DFT results

## Ge (germanium), cadmium substitutional (Cd_Ge), at the measured lattice, charge -1, spin 1/2, about Cs symmetry, nucleus: Ge with 4 Ge at 2.45 Å, 3.93 Å from the atom with the most spin, mean of 2 alike
DD-PBE0 on HSE06 geometries results
remark: probably depends on the cell's size; sensitive to the k-mesh; the isotropic part lacks core polarization
isotropic ⁷³Ge hyperfine constant: -3.42 MHz
⁷³Ge dipolar hyperfine constant T (A∥ = a_iso + 2T): -1.88 MHz

## alpha-quartz germanium(IV) oxide (P3_121), fluorine–fluorine complex (F_O–F_O), charge -1, spin 1/2, about C1 symmetry, nucleus: Ge with 3 O at 1.81 to 1.82 Å and 1 Ge at 2.67 Å, 2.67 Å from the atom with the most spin
r2SCAN on HSE06 geometries results
remark: this charge is never the stable one; the isotropic part lacks core polarization
isotropic ⁷³Ge hyperfine constant: -618 MHz
⁷³Ge dipolar hyperfine constant T (A∥ = a_iso + 2T): -8.77 MHz